Relaxed structures from a DFT study of the Ga vacancy at the Sb core of the 30° Shockley partial in GaSb (F-43m)

They can include metastable forms and reference structures, such as a clean host or a free molecule. Learned potentials proposed many of the starting structures, and made any amorphous part.

The defect in the dipole's cell (Ga287Sb288, charge -3), relaxed in r2SCAN:
575
Lattice="23.1983 -21.2788 1.0439 21.9976 21.2788 -0.9209 0 0 17.3492" pbc="T T T"
Sb 13.513 10.165 -0.403
Ga 16.035 11.044 -0.261
Ga 31.074 11.083 -0.306
Sb 18.58 6.609 -0.218
Sb 26.121 6.624 -0.167
Ga 21.086 7.495 -0.173
Ga 28.616 7.51 -0.221
Sb 21.077 10.155 -0.181
Sb 28.591 10.161 -0.222
Ga 23.582 11.041 -0.171
Sb 16.069 13.713 -0.225
Ga 26.093 14.591 -0.155
Ga 26.185 3.97 -0.111
Sb 23.593 13.699 -0.128
Ga 18.592 14.593 -0.145
Sb 26.13 17.244 -0.071
Sb 18.662 17.253 -0.052
Ga 23.81 0.426 0.046
Ga 21.186 18.153 -0.021
Ga 16.306 0.359 0.051
Ga 14.066 -3.063 0.35
Ga 29.062 -3.094 0.259
Sb 34.228 -3.874 0.43
Ga 11.611 -6.781 0.51
Ga 34.212 -6.563 0.528
Sb 11.651 -4.179 0.515
Sb 9.085 -7.569 0.651
Ga 6.62 -3.121 0.786
Ga 36.774 -3.034 0.929
Sb 6.63 -0.454 0.971
Ga 4.208 0.474 1.071
Sb 44.601 -0.459 1.188
Ga 42.126 0.445 1.25
Sb 4.573 3.116 1.308
Sb 36.935 -0.387 1.408
Ga 7.143 3.969 1.356
Sb 7.189 6.636 1.473
Ga 37.316 4.063 1.624
Sb 37.354 6.701 1.662
Ga 9.736 7.474 1.652
Ga 12.256 11.088 1.737
Sb 12.342 2.979 1.764
Sb 34.829 3.226 1.826
Sb 14.796 6.601 1.832
Ga 32.357 7.574 1.802
Sb 32.341 10.211 1.832
Ga 14.835 3.927 1.894
Sb 29.882 6.64 1.938
Ga 17.306 7.495 1.935
Sb 17.303 10.161 1.922
Sb 10.353 -0.68 2.034
Sb 19.913 3.076 2.04
Ga 29.939 3.984 2.003
Sb 22.359 6.615 2.004
Ga 24.859 7.499 2.002
Sb 24.837 10.154 1.994
Ga 19.817 11.043 1.984
Ga 27.335 11.039 1.956
Sb 19.839 13.705 2.028
Sb 27.333 13.688 1.994
Sb 32.519 -0.431 2.129
Sb 27.455 3.09 2.06
Ga 22.412 3.958 2.064
Ga 22.35 14.593 2.051
Sb 22.405 17.251 2.143
Ga 24.914 18.151 2.122
Sb 25.125 -0.455 2.203
Ga 12.791 0.347 2.158
Ga 20.064 0.425 2.234
Ga 27.614 0.436 2.162
Sb 17.583 -0.459 2.257
Sb 20.265 -18.167 2.384
Ga 22.772 -17.27 2.35
Sb 22.839 -14.613 2.43
Ga 25.355 -13.731 2.438
Ga 22.829 -6.641 2.438
Sb 22.767 -3.988 2.366
Ga 17.746 -3.104 2.401
Ga 25.267 -3.107 2.37
Ga 17.851 -13.704 2.497
Sb 17.855 -11.057 2.523
Sb 25.374 -11.071 2.47
Ga 20.354 -10.174 2.474
Ga 27.892 -10.192 2.513
Sb 20.329 -7.523 2.455
Sb 27.88 -7.53 2.488
Sb 15.276 -4.025 2.496
Sb 30.351 -3.976 2.472
Ga 32.861 -3.05 2.525
Ga 15.323 -6.662 2.551
Ga 30.394 -6.638 2.568
Ga 10.354 -3.257 2.626
Sb 32.945 -11.113 2.669
Ga 12.85 -10.204 2.668
Sb 12.836 -7.568 2.698
Sb 35.477 -7.505 2.731
Ga 34.809 0.713 2.659
Ga 7.829 -6.706 2.838
Sb 7.853 -4.07 2.9
Ga 38.009 -6.656 2.976
Ga 8.118 0.43 3.022
Sb 38.066 -3.992 3.07
Ga 40.616 -3.127 3.169
Sb 3.037 -0.46 3.241
Ga 0.571 0.452 3.302
Sb 40.89 -0.471 3.404
Ga 38.424 0.398 3.506
Sb 8.434 3.057 3.527
Sb 38.537 3.09 3.736
Ga 11.023 3.845 3.868
Sb 10.995 6.549 3.865
Ga 36.11 7.57 3.851
Sb 13.514 10.166 3.936
Ga 33.622 4.178 3.987
Sb 33.587 6.784 3.983
Ga 13.513 7.478 3.977
Ga 31.094 11.064 4.029
Sb 16.132 3.07 4.127
Sb 18.585 6.616 4.123
Ga 28.627 7.521 4.113
Sb 28.598 10.171 4.114
Ga 16.034 11.051 4.079
Sb 16.058 13.722 4.117
Sb 23.7 3.083 4.243
Sb 31.204 3.097 4.156
Ga 18.641 3.953 4.195
Ga 26.189 3.969 4.223
Sb 26.133 6.625 4.167
Ga 21.093 7.498 4.166
Sb 21.081 10.158 4.155
Ga 23.587 11.046 4.167
Sb 23.605 13.705 4.207
Ga 18.582 14.593 4.2
Ga 26.11 14.596 4.181
Ga 31.273 0.415 4.307
Sb 18.64 17.252 4.3
Sb 26.165 17.254 4.26
Ga 21.162 18.149 4.326
Sb 21.389 -0.454 4.384
Sb 28.803 -0.451 4.386
Ga 16.286 0.42 4.411
Ga 23.87 0.431 4.367
Sb 24 -18.163 4.515
Ga 26.529 -17.268 4.525
Ga 21.508 -3.105 4.529
Sb 13.787 -0.486 4.512
Ga 19.023 -17.271 4.573
Sb 19.086 -14.614 4.646
Sb 26.603 -14.609 4.613
Ga 21.589 -13.726 4.608
Sb 21.603 -11.069 4.639
Ga 24.11 -10.186 4.635
Sb 24.091 -7.529 4.616
Ga 26.6 -6.652 4.641
Ga 19.079 -6.644 4.629
Sb 19.022 -3.995 4.561
Sb 26.543 -3.996 4.562
Ga 29.046 -3.096 4.602
Ga 29.133 -13.734 4.672
Sb 29.162 -11.066 4.697
Ga 16.612 -10.182 4.71
Sb 16.589 -7.54 4.702
Ga 14.023 -3.125 4.655
Sb 14.12 -11.078 4.802
Ga 31.691 -10.186 4.81
Sb 31.699 -7.504 4.76
Sb 34.246 -3.877 4.763
Ga 11.558 -6.642 4.862
Ga 34.219 -6.566 4.86
Sb 11.53 -3.981 4.878
Sb 9.079 -7.57 4.989
Ga 6.682 -3.144 5.115
Ga 36.816 -3.078 5.244
Sb 6.912 -0.477 5.237
Ga 34.897 0.706 5.173
Ga 4.418 0.447 5.354
Sb 44.504 -0.461 5.569
Ga 42.03 0.448 5.643
Sb 4.602 3.108 5.634
Sb 37.18 -0.458 5.691
Ga 7.155 3.97 5.691
Sb 7.197 6.639 5.8
Ga 37.342 4.068 5.921
Sb 37.363 6.705 5.998
Ga 9.737 7.482 6
Sb 34.871 3.205 6.076
Ga 12.257 11.092 6.076
Sb 12.315 3.011 6.165
Sb 14.791 6.603 6.185
Ga 32.351 7.584 6.188
Sb 32.342 10.218 6.195
Ga 14.843 3.927 6.27
Ga 29.93 3.99 6.303
Sb 22.368 6.621 6.341
Sb 29.877 6.644 6.277
Ga 17.309 7.493 6.278
Ga 24.868 7.502 6.335
Sb 17.303 10.16 6.258
Sb 24.84 10.156 6.331
Ga 19.82 11.04 6.321
Ga 27.339 11.038 6.296
Sb 27.333 13.687 6.339
Sb 32.744 -0.373 6.408
Sb 19.937 3.085 6.386
Sb 27.449 3.091 6.401
Ga 22.434 3.964 6.404
Sb 19.845 13.701 6.361
Ga 22.357 14.593 6.384
Ga 24.929 18.156 6.448
Sb 17.645 -0.458 6.548
Ga 20.12 0.434 6.529
Ga 27.57 0.436 6.546
Sb 22.418 17.251 6.469
Sb 25.096 -0.458 6.571
Sb 20.247 -18.165 6.729
Ga 22.759 -17.268 6.695
Sb 22.77 -3.991 6.712
Ga 17.758 -3.109 6.72
Ga 25.268 -3.109 6.712
Ga 12.591 0.403 6.745
Sb 22.831 -14.611 6.771
Ga 17.86 -13.705 6.832
Ga 25.346 -13.721 6.78
Sb 25.374 -11.062 6.808
Ga 20.358 -10.176 6.815
Sb 20.331 -7.526 6.802
Sb 27.889 -7.518 6.824
Ga 22.831 -6.644 6.781
Sb 15.278 -4.011 6.817
Sb 30.374 -3.952 6.801
Ga 32.889 -3.01 6.846
Sb 17.86 -11.059 6.869
Ga 27.893 -10.181 6.853
Ga 15.329 -6.658 6.871
Ga 30.407 -6.618 6.897
Sb 32.945 -11.108 7.006
Ga 12.854 -10.212 6.974
Sb 12.844 -7.577 6.975
Sb 35.471 -7.503 7.072
Ga 7.829 -6.715 7.184
Ga 10.327 -3.253 7.162
Ga 38.001 -6.651 7.328
Sb 7.831 -4.078 7.277
Sb 38.044 -3.986 7.438
Ga 40.589 -3.116 7.522
Sb 3.111 -0.452 7.5
Ga 7.953 0.472 7.52
Ga 0.637 0.453 7.576
Sb 10.311 -0.662 7.772
Sb 40.762 -0.451 7.803
Ga 38.277 0.488 7.945
Sb 8.406 3.089 7.889
Sb 38.509 3.147 8.088
Sb 10.984 6.571 8.217
Ga 36.109 7.579 8.189
Ga 11.008 3.874 8.28
Ga 33.637 4.018 8.299
Sb 33.624 6.675 8.31
Ga 13.508 7.49 8.329
Sb 13.515 10.174 8.273
Ga 16.039 11.048 8.417
Ga 31.078 11.08 8.372
Sb 16.07 13.716 8.45
Sb 16.159 3.078 8.485
Sb 31.17 3.127 8.483
Ga 18.657 3.971 8.536
Sb 18.597 6.63 8.465
Sb 26.125 6.626 8.509
Ga 21.104 7.506 8.505
Ga 28.619 7.511 8.455
Sb 21.084 10.164 8.495
Sb 28.594 10.162 8.455
Ga 23.59 11.047 8.505
Sb 23.599 13.705 8.547
Ga 18.593 14.594 8.531
Ga 26.101 14.594 8.522
Ga 31.401 0.483 8.553
Sb 23.701 3.083 8.589
Ga 26.191 3.972 8.565
Sb 26.136 17.249 8.604
Sb 18.662 17.253 8.622
Sb 21.34 -0.451 8.742
Sb 28.91 -0.443 8.686
Ga 16.463 0.435 8.725
Ga 23.824 0.429 8.719
Ga 21.187 18.152 8.656
Sb 24.015 -18.162 8.842
Sb 14.015 -0.469 8.831
Ga 19.019 -17.267 8.92
Ga 26.543 -17.27 8.855
Sb 26.607 -14.61 8.94
Sb 19.005 -3.989 8.904
Sb 26.555 -3.986 8.9
Ga 21.495 -3.103 8.865
Ga 29.064 -3.093 8.934
Sb 19.082 -14.611 8.989
Ga 21.586 -13.724 8.95
Ga 29.137 -13.742 9.009
Sb 21.608 -11.067 8.979
Sb 29.162 -11.07 9.031
Ga 16.598 -10.176 9.045
Ga 24.115 -10.183 8.976
Sb 16.569 -7.528 9.044
Sb 24.1 -7.526 8.955
Ga 19.064 -6.64 8.967
Ga 26.61 -6.644 8.978
Ga 14.056 -3.129 9.001
Sb 14.097 -11.053 9.147
Ga 31.685 -10.174 9.142
Sb 31.691 -7.495 9.095
Sb 34.227 -3.872 9.103
Ga 11.622 -6.804 9.196
Ga 34.211 -6.56 9.2
Sb 11.639 -4.195 9.218
Sb 9.088 -7.57 9.33
Ga 6.631 -3.122 9.471
Ga 36.773 -3.033 9.603
Sb 6.679 -0.446 9.644
Ga 4.238 0.475 9.739
Sb 44.597 -0.459 9.866
Ga 42.123 0.446 9.926
Sb 4.58 3.121 9.983
Sb 36.932 -0.387 10.084
Ga 7.147 3.975 10.068
Sb 7.189 6.645 10.147
Ga 37.315 4.063 10.3
Sb 37.354 6.701 10.338
Ga 9.723 7.517 10.342
Ga 12.258 11.099 10.414
Sb 12.345 3.022 10.516
Sb 34.829 3.227 10.502
Sb 14.803 6.621 10.523
Ga 32.359 7.58 10.479
Sb 32.345 10.218 10.513
Ga 14.848 3.95 10.621
Sb 29.885 6.643 10.614
Ga 17.315 7.507 10.62
Sb 17.308 10.171 10.6
Ga 27.342 11.047 10.632
Sb 10.431 -0.648 10.703
Sb 19.929 3.088 10.735
Sb 27.457 3.092 10.737
Ga 22.427 3.966 10.744
Ga 29.94 3.987 10.679
Sb 22.367 6.623 10.684
Ga 24.866 7.506 10.679
Sb 24.843 10.161 10.671
Ga 19.822 11.05 10.661
Sb 19.843 13.71 10.703
Sb 27.343 13.698 10.671
Ga 22.355 14.597 10.727
Sb 32.518 -0.431 10.804
Ga 27.616 0.437 10.838
Sb 22.412 17.254 10.817
Ga 24.923 18.153 10.802
Sb 25.127 -0.453 10.882
Ga 20.084 0.436 10.908
Ga 22.771 -17.269 11.027
Sb 22.768 -3.986 11.045
Ga 25.268 -3.106 11.046
Sb 17.607 -0.446 10.963
Ga 12.849 0.416 11.037
Sb 20.265 -18.167 11.06
Sb 22.839 -14.613 11.106
Ga 25.354 -13.73 11.117
Sb 25.375 -11.07 11.146
Ga 20.355 -10.173 11.149
Sb 20.33 -7.522 11.134
Ga 22.831 -6.64 11.113
Sb 30.352 -3.976 11.147
Ga 17.746 -3.097 11.066
Ga 17.851 -13.703 11.173
Sb 17.856 -11.056 11.201
Ga 27.892 -10.191 11.191
Sb 27.88 -7.529 11.164
Ga 15.318 -6.629 11.22
Ga 30.395 -6.638 11.242
Sb 15.265 -3.983 11.195
Ga 32.861 -3.05 11.201
Sb 32.939 -11.083 11.337
Ga 10.372 -3.23 11.344
Ga 34.807 0.713 11.336
Ga 12.851 -10.189 11.35
Sb 12.837 -7.549 11.397
Sb 35.478 -7.497 11.404
Ga 7.84 -6.694 11.52
Sb 7.869 -4.056 11.584
Ga 38.011 -6.652 11.651
Sb 38.067 -3.989 11.744
Ga 8.162 0.458 11.703
Ga 40.616 -3.125 11.844
Sb 3.063 -0.458 11.91
Ga 0.59 0.452 11.968
Sb 40.888 -0.47 12.079
Ga 38.422 0.398 12.18
Sb 8.483 3.087 12.206
Sb 38.538 3.09 12.41
Sb 10.989 6.601 12.525
Ga 36.111 7.574 12.527
Sb 13.519 10.183 12.61
Ga 11.075 3.921 12.668
Ga 33.622 4.18 12.662
Sb 33.588 6.787 12.659
Ga 13.509 7.501 12.665
Ga 31.098 11.084 12.707
Sb 16.127 3.067 12.832
Sb 31.204 3.097 12.831
Sb 18.586 6.622 12.805
Sb 26.136 6.629 12.844
Ga 21.093 7.504 12.844
Ga 28.629 7.529 12.789
Sb 21.084 10.163 12.832
Sb 28.603 10.18 12.791
Ga 16.037 11.062 12.757
Ga 23.59 11.051 12.843
Sb 16.062 13.73 12.792
Sb 23.702 3.086 12.925
Ga 18.624 3.96 12.878
Ga 26.191 3.972 12.901
Sb 23.61 13.709 12.882
Ga 18.586 14.598 12.875
Ga 26.115 14.603 12.859
Sb 26.177 17.26 12.937
Ga 23.864 0.433 13.043
Ga 31.272 0.415 12.983
Sb 18.644 17.256 12.973
Ga 21.166 18.152 13
Sb 28.803 -0.452 13.063
Sb 21.381 -0.449 13.07
Ga 16.198 0.394 13.07
Sb 24.005 -18.162 13.188
Ga 19.023 -17.27 13.248
Ga 26.533 -17.27 13.206
Sb 19.008 -3.984 13.241
Sb 26.542 -3.995 13.239
Ga 21.496 -3.101 13.201
Sb 19.086 -14.613 13.322
Sb 26.606 -14.61 13.288
Ga 21.589 -13.724 13.284
Sb 21.603 -11.067 13.315
Ga 24.111 -10.184 13.311
Sb 24.09 -7.528 13.292
Ga 26.6 -6.651 13.317
Ga 19.073 -6.632 13.301
Ga 29.046 -3.098 13.279
Ga 14.036 -2.947 13.334
Ga 29.138 -13.737 13.358
Sb 29.163 -11.068 13.373
Ga 16.608 -10.167 13.379
Sb 16.581 -7.523 13.373
Sb 31.699 -7.5 13.436
Sb 34.247 -3.876 13.439
Sb 14.121 -11.074 13.48
Ga 31.689 -10.18 13.49
Ga 11.557 -6.569 13.549
Ga 34.22 -6.564 13.536
Sb 13.693 -0.316 13.46
Sb 11.558 -3.903 13.605
Sb 9.091 -7.547 13.672
Ga 6.695 -3.129 13.803
Ga 34.897 0.707 13.849
Ga 36.817 -3.077 13.919
Sb 6.951 -0.47 13.924
Ga 4.453 0.446 14.024
Sb 44.514 -0.458 14.234
Ga 42.038 0.448 14.312
Sb 4.61 3.107 14.307
Sb 37.18 -0.457 14.366
Ga 7.168 3.947 14.377
Sb 7.208 6.625 14.475
Ga 37.343 4.068 14.595
Sb 37.364 6.705 14.671
Ga 9.743 7.49 14.68
Sb 12.262 2.73 14.751
Sb 34.872 3.205 14.751
Ga 12.257 11.095 14.753
Ga 14.676 3.88 14.917
Sb 14.776 6.571 14.852
Ga 32.35 7.589 14.862
Sb 17.3 10.154 14.932
Sb 32.341 10.223 14.869
Ga 29.93 3.991 14.978
Sb 22.365 6.619 15.017
Sb 29.877 6.646 14.952
Ga 17.283 7.484 14.952
Ga 24.864 7.503 15.01
Sb 24.841 10.158 15.006
Ga 19.814 11.039 14.996
Ga 27.339 11.047 14.971
Sb 19.845 13.701 15.035
Sb 27.34 13.697 15.015
Sb 32.744 -0.373 15.084
Sb 19.924 3.081 15.063
Sb 27.448 3.091 15.077
Ga 22.419 3.962 15.08
Ga 22.356 14.594 15.058
Sb 22.42 17.252 15.142
Ga 24.931 18.159 15.122
Sb 25.089 -0.457 15.247
Sb 17.601 -0.445 15.224
Ga 20.078 0.426 15.208
Ga 27.565 0.436 15.221
Sb 20.25 -18.165 15.402
Ga 22.762 -17.268 15.369
Sb 22.834 -14.611 15.445
Sb 22.76 -3.987 15.386
Ga 17.725 -3.092 15.393
Ga 25.26 -3.109 15.386
Ga 17.858 -13.699 15.504
Ga 25.349 -13.722 15.454
Sb 17.856 -11.052 15.539
Sb 25.375 -11.063 15.483
Ga 20.354 -10.17 15.489
Ga 27.895 -10.183 15.53
Sb 20.324 -7.519 15.475
Sb 27.889 -7.519 15.5
Ga 15.321 -6.627 15.54
Ga 22.825 -6.64 15.455
Sb 15.248 -3.989 15.487
Sb 30.375 -3.954 15.478
Ga 32.89 -3.011 15.522
Ga 12.85 -10.196 15.645
Sb 12.841 -7.561 15.645
Ga 30.408 -6.621 15.576
Sb 32.944 -11.103 15.684
Sb 35.473 -7.5 15.748
Ga 7.832 -6.682 15.86
Ga 10.324 -3.07 15.88
Ga 38.002 -6.649 16.003
Sb 7.868 -4.047 15.958
Sb 38.047 -3.984 16.113
Ga 40.592 -3.115 16.195
Sb 3.118 -0.45 16.165
Ga 8.029 0.377 16.244
Ga 0.643 0.452 16.243
Sb 10.485 -0.483 16.495
Sb 40.768 -0.45 16.475
Ga 38.282 0.487 16.618
Sb 8.399 3.04 16.562
Sb 38.51 3.147 16.762
Ga 11.029 3.815 16.798
Sb 10.988 6.529 16.874
Ga 36.108 7.578 16.86
Ga 33.636 4.018 16.973
Sb 33.623 6.674 16.982
Ga 13.497 7.478 16.983
Sb 16.107 3.027 17.106
Sb 13.845 -0.491 17.242
Ga 31.4 0.482 17.227
Sb 31.171 3.126 17.157
Ga 18.598 3.943 17.197
Sb 23.694 3.08 17.261
Sb 21.324 -0.452 17.413
Sb 28.908 -0.443 17.359
Sb 24.017 -18.163 17.516
Ga 26.545 -17.273 17.525
Ga 21.481 -3.103 17.54
Ga 19.02 -17.266 17.593
Sb 26.611 -14.613 17.614
Ga 21.587 -13.723 17.623
Ga 24.114 -10.182 17.649
Sb 24.097 -7.525 17.627
Ga 19.057 -6.633 17.642
Sb 18.991 -3.984 17.571
Sb 26.552 -3.986 17.572
Sb 19.082 -14.608 17.661
Ga 29.145 -13.749 17.677
Sb 21.606 -11.066 17.651
Sb 29.165 -11.076 17.706
Ga 16.595 -10.173 17.717
Sb 16.564 -7.527 17.707
Ga 26.608 -6.644 17.652
Sb 14.096 -11.054 17.813
Ga 31.688 -10.183 17.825
Sb 31.693 -7.502 17.776
